DFT results

With HSE06 ΔSCF on r2SCAN geometries, we obtain for a vacancy on the O sublattice neighboring Sc at the Hf position in monoclinic HfO2 (space group P21/c) (charge +1, on the O site with 3 Hf at 2.04 to 2.14 Å, atom: O with 2 Hf at 2.00 to 2.10 Å and 1 Sc at 2.14 Å, 2.1 Å from the defect) (remark: such values missed their lab check) a core-level O 1s binding-energy shift (relative to the same site in the perfect crystal) of 0.21 eV and a core-level O 1s binding-energy shift (relative to the mean over O's sites in the perfect crystal) of -0.05 eV.
With PBEsol ΔSCF on HSE06 geometries, we obtain for an O atom (bonded to 2 Si at 1.57 to 1.75 Å with an angle of 136°; 2.3 Å from the defect's centre; 3.1 Å into the amorphous SiO2 from the interface) at interstitial H (charge -1; 4.5 Å into the amorphous SiO2 from the interface) in a stack of SiO2 on strained Si0.75Ge0.25(001) lattice-matched in plane to Si (remark: atoms' shifts narrowly missed their lab check; one small model of the interface; the alloy is an ordered stand-in) a core-level O 1s binding-energy shift (relative to the mean line inside the amorphous SiO2 without the defect) of -2.54 eV, an initial-state part of the O 1s shift (relative to the mean line inside the amorphous SiO2 without the defect) of -2.20 eV and a final-state (screening) part of the O 1s shift (relative to the mean line inside the amorphous SiO2 without the defect) of -0.34 eV.
With r2SCAN ΔSCF on HSE06 geometries, we obtain for an O atom (bonded to 1 Si at 1.62 Å and 2 Hf at 2.19 to 2.23 Å; 2.3 Å from the defect's centre; at the interface) at an O vacancy (charge +1; spin moment 1 μB; 0.7 Å into the monoclinic HfO2 from the interface) in a stack of m-phase HfO2(001) on an amorphous SiO2 layer (remark: atoms' shifts narrowly missed their lab check; one small model of the interface; the mean of any spin-split line) a core-level O 1s binding-energy shift (relative to the same atom without the defect) of 0.81 eV.
Calculations on an O atom (neighbours In at 2.12 Å (which has 5 O), In at 2.13 Å (5 O), In at 2.16 Å (4 O); 2.64 Å from the defect) at interstitial H (charge -1; as H on metal; nearest metals In at 1.9 Å, In at 2.0 Å, In at 2.8 Å, In at 3.0 Å and In at 3.3 Å) in In2O3 (amorphous) with HSE06 ΔSCF on r2SCAN geometries (remark: not checked against measurements; a learned potential made the glass; usually not the lowest form at this charge; without the cell's charged background, about 0.2 eV higher per unit of positive charge) yield a core-level O 1s binding-energy shift (relative to its element's mean in the defect-free film) of -0.64 eV.
With r2SCAN ΔSCF, we obtain for a H interstitial defect neighboring a vacancy on the Sc sublattice in cubic Sc2O3 (charge 0, on the Sc site with 6 O at 2.08 to 2.16 Å, atom: O with 3 Sc at 2.01 to 2.04 Å, 2.4 Å from the defect) (remark: such values missed their lab check) a core-level O 1s binding-energy shift (relative to the perfect crystal) of -0.72 eV, an initial-state part of the O 1s shift (relative to the perfect crystal) of -0.67 eV and a final-state (screening) part of the O 1s shift (relative to the perfect crystal) of -0.05 eV.
Calculations on an O atom (bonded to C, and to 4 Mg of the surface) of intact adsorbed Mo(CO)6 on bare MgO(100) surface (coverage 0.71 per nm²) with PBEsol ΔSCF on r2SCAN+rVV10 geometries (remark: not checked against measurements; a bond of the surface opens) yield a core-level O 1s binding-energy shift (relative to O bonded to C in gaseous hexacarbonylmolybdenum) of -3.61 eV.
Calculations on an O atom (in a molecule with no bond to the surface; bonded to H and S; donating an H bond to O) of intact adsorbed MeSO3H on Si(100)-(2×1):H,OH with one of each on every dimer and all OH along the same edge of the row (coverage 0.85 per nm²) with HSE06 ΔSCF on r2SCAN+rVV10 geometries (remark: not checked against measurements; the surface is metastable, as it has a lower form; at best metastable, as a reacted form is lower) yield a core-level O 1s binding-energy shift (relative to O bonded to H and S in gaseous MeSO3H) of -2.12 eV.
Calculations on an O atom (bonded to 3 Al at 1.78 to 1.93 Å; 2.3 Å from the defect's centre; 4.3 Å into the amorphous Al2O3 from the interface) at an O vacancy (charge 0; 2.6 Å into the amorphous Al2O3 from the interface) in a stack of amorphous Al2O3 on β-Ga2O3(-201) with r2SCAN ΔSCF on HSE06 geometries (remark: atoms' shifts narrowly missed their lab check; one small model of the interface; the glass has partly ordered) yield a core-level O 1s binding-energy shift (relative to the same atom without the defect) of 0.14 eV.